Calculated properties

Q: What does LDA give for Ruddlesden-Popper Ca4Ti3O10 ((001) film at +2% biaxial strain, space group Pc) (remark: not checked against measurements; the Ruddlesden-Popper cell can't hold tilts that may lower it)?
A: The strain energy E<sub>strain</sub> relative to the zero-stress cell is 144.3 meV per formula unit and the ½(σ<sub>11</sub> + σ<sub>22</sub>) in the film plane (positive when tensile) is 4.6 GPa.

Task: estimate the LDA result for RP Sr<sub>4</sub>Ti<sub>3</sub>O<sub>10</sub> ((001) film clamped to the lattice of LaNiO3, space group Cmce) (remark: not checked against measurements; the Ruddlesden-Popper cell can't hold tilts that may lower it).
Answer: strain energy E<sub>strain</sub> relative to the zero-stress cell 230.3 meV per formula unit, ½(σ<sub>11</sub> + σ<sub>22</sub>) in the film plane (positive when tensile) -7.5 GPa and applied biaxial strain (positive for tension) -2.35 %